[GGA-PBEsol] a single Mo adatom on Ir(110): distance to the nearest Ir atom (at the easiest hop's saddle) = 2.37 Å, height above the clean surface's outermost atom (at the easiest hop's saddle) = 1.17 Å, Bader charge (at the easiest hop's saddle) = 0.79 e, magnitude of its Hirshfeld spin moment (at the easiest hop's saddle) = 0.00 μB